{"formula": "a-PSe (atomic ratio P:Se = 8:92)", "xc": "r²SCAN with HSE06's shift", "remark": "a learned potential made the glass; this method failed a lab check: Tauc gap, between like materials", "computed optical gap E_opt from Tauc extrapolation [eV]": 1.503}
{"formula": "a-LaAlO3", "case": "Nb(Al) center", "xc": "hybrid DFT (HSE06)", "remark": "this method missed its lab check; a learned potential made the glass; only 2 of 6 sites gave a value", "SD of vertical charge transition level from E_VBM across defect sites (q: +1 → 0) [eV]": 0.12, "SD of vertical charge transition level from E_VBM across defect sites (q: 0 → -1) [eV]": 0.01}
{"formula": "a-Y17.6Ta12Al5.6O64.8", "xc": "DFT (r2SCAN)", "remark": "a learned potential made the glass", "static dielectric constant": 17.462}
{"formula": "amorphous Ge24Si16Sb15Te45", "xc": "r²SCAN+rVV10", "remark": "a learned potential made the glass", "harmonic specific heat at 500 K [J/g·K]": 0.250, "harmonic specific heat at 600 K [J/g·K]": 0.252}
{"formula": "a-FeZrNiB (atomic ratio Fe:Zr:Ni:B = 69:13:11:7)", "xc": "DFT (r2SCAN)", "remark": "a learned potential made the glass", "density [g/cm³]": 7.51}
{"formula": "amorphous Si35Se65", "xc": "r²SCAN+rVV10", "remark": "a learned potential made the glass", "electronic dielectric constant εel": 4.78, "static dielectric constant": 6.44}
{"formula": "a-SiO2", "case": "Mn(Si) center, site-averaged, EF at the VBM, referenced to δ-Mn and elemental Si", "xc": "DFT (r2SCAN)", "remark": "the same calculation in HSE06 failed its lab check; a learned potential made the glass", "defect formation enthalpy in charge state +1 [eV]": 3.88, "defect formation enthalpy in charge state 0 [eV]": 4.85, "defect formation enthalpy in charge state -1 [eV]": 7.91, "defect formation enthalpy in charge state -2 [eV]": 13.32}
{"formula": "a-Nb20.5La5.7Bi3.8Si1.6O68.5", "xc": "r²SCAN+rVV10", "remark": "a learned potential made the glass; this method failed its lab check; its conductivities tend to be low", "κAF at 100 K [W m⁻¹ K⁻¹]": 0.357, "κAF at 150 K [W m⁻¹ K⁻¹]": 0.480, "κAF at 200 K [W m⁻¹ K⁻¹]": 0.569, "κAF at 250 K [W m⁻¹ K⁻¹]": 0.633, "κAF at 400 K [W m⁻¹ K⁻¹]": 0.741, "κAF at 500 K [W m⁻¹ K⁻¹]": 0.775}
{"formula": "a-Ni3B", "xc": "DFT (r2SCAN)", "remark": "a learned potential made the glass; this method failed its lab check", "phononic thermal conductivity kph at 300 K [W m⁻¹ K⁻¹]": 0.96}
{"formula": "a-Hf20.1Sc15.8O64", "xc": "r²SCAN+rVV10", "remark": "a learned potential made the glass", "density [g/cm³]": 7.28}
{"formula": "amorphous Sb11Se82S7", "xc": "r²SCAN+rVV10", "remark": "a learned potential made the glass; this method failed its lab check; its conductivities tend to be low", "κAF at 100 K [W m⁻¹ K⁻¹]": 0.123, "κAF at 150 K [W m⁻¹ K⁻¹]": 0.128, "κAF at 200 K [W m⁻¹ K⁻¹]": 0.130, "κAF at 250 K [W m⁻¹ K⁻¹]": 0.131, "κAF at 400 K [W m⁻¹ K⁻¹]": 0.132, "κAF at 500 K [W m⁻¹ K⁻¹]": 0.133}
{"formula": "a-FeMoB (atomic ratio Fe:Mo:B = 71:11:18)", "xc": "DFT (r2SCAN)", "remark": "a learned potential made the glass", "density [g/cm³]": 7.751, "average coordination number": 12.21, "average bond length [Å]": 2.515, "energy of formation [eV per atom]": 0.088}
{"formula": "an amorphous solid of 59.2% SiO2, 40.8% CaO by moles", "xc": "r²SCAN+rVV10", "remark": "a learned potential made the glass", "density [g/cm³]": 2.69}
{"formula": "a-Al37.2Te2.4O60.5", "xc": "r²SCAN+rVV10", "remark": "a learned potential made the glass", "density [g/cm³]": 3.442, "E [GPa]": 157.813, "average cation CN": 4.588, "average bond length [Å]": 1.823, "energy of formation [eV per atom]": -3.073}
{"formula": "a-Al–Zr–Ba–O–N (22.6 at.% Al, 10.3 at.% Zr, 8.2 at.% Ba, 51.2 at.% O and 7.7 at.% N)", "xc": "r²SCAN+rVV10", "remark": "a learned potential made the glass", "density [g/cm³]": 4.278, "E [GPa]": 100.759, "average cation CN": 5.273, "average bond length [Å]": 2.186, "energy of formation [eV per atom]": -3.081}
{"formula": "amorphous As14Te86", "xc": "r²SCAN+rVV10", "remark": "a learned potential made the glass; this method failed its lab check; its conductivities tend to be low", "kAF (T = 300 K) [W m⁻¹ K⁻¹]": 0.136, "thermal diffusivity κ/(ρc) at 300 K [mm²/s]": 0.119}